harmonic transition-state theory on optB88-vdW//rev-vdW-DF2 run on NH* → H* + N* on NH-precovered Rh(211) (9.4 NH/nm²), slab area 1.07 × 10⁻¹⁴ cm² per cell (remark: the same calculation in rev-vdW-DF2 missed its lab check on clean surfaces' barriers) finished: log10 of the forward rate coefficient in s⁻¹ at 200 °C = 5.2, log10 of the forward rate coefficient in s⁻¹ at 300 °C = 6.5, log10 of the forward rate coefficient in s⁻¹ at 400 °C = 7.5
harmonic transition-state theory on RPBE//rev-vdW-DF2 run on reaction Mo(C6H6)2* → Mo(cyclo[CCHCHCHCHCH])(C6H6)* + H* on Mo(321) precovered with 10.8 H per nm², slab area 1.67 × 10⁻¹⁴ cm² per cell (remark: an adsorbate's ring lies on the surface, and has nearly left its metal; may be too fast, as any rise to the separated fragments isn't counted) finished: log10 of the forward rate coefficient in s⁻¹ at 200 °C = 6.0, log10 of the forward rate coefficient in s⁻¹ at 300 °C = 7.2, log10 of the forward rate coefficient in s⁻¹ at 400 °C = 8.0
harmonic transition-state theory on rev-vdW-DF2 run on the reaction chd* → cyclo[CH2CHCHCHCHCH]* + H* on Ir(111) precovered with 1.9 (MeCp) per nm², 1.61 nm² cell, chd: 1,3-cyclohexadiene (remark: this method missed its lab check on clean surfaces' barriers; may be too fast, as any rise to the separated fragments isn't counted) finished: log10 of the forward rate coefficient in s⁻¹ at 200 °C = 7.3, log10 of the forward rate coefficient in s⁻¹ at 300 °C = 8.3, log10 of the forward rate coefficient in s⁻¹ at 400 °C = 9.1
harmonic transition-state theory on optB88-vdW//rev-vdW-DF2 run on Ru(acac)2(CO)2* → Ru(acac)(CO)2* + acac* (acac = acetylacetonate) on Ru(0001) with a preadsorbed CO layer of 5.7 per nm², 1.59 nm² cell, acac: acetylacetonate (remark: the same calculation in rev-vdW-DF2 missed its lab check on clean surfaces' barriers; a lower path may have been missed; DFT didn't follow the whole path; may be too fast, as any rise to the separated fragments isn't counted) finished: log10 of the forward rate coefficient in s⁻¹ at 200 °C = 3.4, log10 of the forward rate coefficient in s⁻¹ at 300 °C = 5.2, log10 of the forward rate coefficient in s⁻¹ at 400 °C = 6.5